At the r2SCAN+rVV10 level, C17H16N2O (space group P1, no. 1) shows a formation energy of -0.05 eV per atom.
According to DFT (r2SCAN), Ba3Cu2O9Ru (space group P-3m1, no. 164) has a formation energy of -1.75 eV per atom.
According to DFT (r2SCAN), As3Ca2PdRh4 (space group P-4m2, no. 115) has a formation energy of -0.75 eV per atom.
At the r2SCAN+rVV10 level, Cl6Cs2Pa (space group Fm-3m, no. 225) shows a formation energy of -2.42 eV per atom.
At the DFT (r2SCAN) level, MnTiW2 (space group F-43m, no. 216) shows a formation energy of 0.01 eV per atom.
At the DFT (r2SCAN) level, Hf3ScZn8 (space group P3m1, no. 156) shows a formation energy of -0.29 eV per atom.
According to r2SCAN+rVV10, H3O5Re (space group P-1, no. 2) has a formation energy of -1.38 eV per atom.
At the r2SCAN+rVV10 level, H10N2O6P2 (space group Pccn, no. 56) shows a formation energy of -1.19 eV per atom.
According to DFT (r2SCAN), HfNa2Np2S6 (space group C2/m, no. 12) has a formation energy of -1.89 eV per atom.
At the DFT (r2SCAN) level, Mo6NbV3 (space group P-1, no. 2) shows a formation energy of -0.09 eV per atom.
According to r2SCAN+rVV10, LaSe4Y2 (space group Cmcm, no. 63) has a formation energy of -2.24 eV per atom.
At the DFT (r2SCAN) level, NaCaF3 (space group Pnma) shows a formation energy of -3.66 eV per atom.